With DFT (r2SCAN), we obtain for a Zn atom (neighbours O at 1.93, 1.98, 2.04 and 2.09 Å; nearest metal Ga at 2.99 Å; 2.55 Å from the defect) at interstitial H (charge +1; as a hydroxyl; nearest metals Zn at 2.4 Å, In at 2.5 Å, Zn at 2.6 Å, Ga at 3.3 Å and Ga at 3.7 Å) in low-density amorphous InGaZnO$_{4}$ (4.75 g/cm³) (remark: such values missed their lab check; a learned potential made the glass) a ⁶⁷Zn quadrupolar coupling constant C_Q of -14.7 MHz and an asymmetry parameter η of the electric field gradient tensor of 0.32.